Cu$_4$ZnCdAl$_2$Te$_8$ in Amm2, no. 38
functional: PET-OMat-S (machine-learned potential)
formation energy per atom: -0.30 eV per atom

CrRh$_2$ in P6$_3$/mmc, no. 194
functional: r2SCAN
formation energy per atom: -0.02 eV per atom

Sr$_2$OTe in Cmcm, no. 63
functional: HSE06
formation energy per atom: -2.28 eV per atom

SrMg5Te5Se in Cm
functional: WC
remark: doubtful: it includes the strain energy of another functional's geometry
formation energy per atom: -1.07 eV per atom